zinc-blende BAs, (Be_B + V_B) complex, in its lowest form at each charge by hybrid DFT (HSE06) (remark: the spin is unsure; not checked against measurements) -> CTL (0/-1) referenced to the valence band edge, cell volume changed hydrostatically by +1.5% 0.440 eV, ε(0/-1) − E_VBM for the lowest-energy orientation under [110] uniaxial stress at -1% strain 0.316 eV, ε(0/-1) − E_VBM for the lowest-energy orientation under [110] uniaxial stress at +1% strain 0.382 eV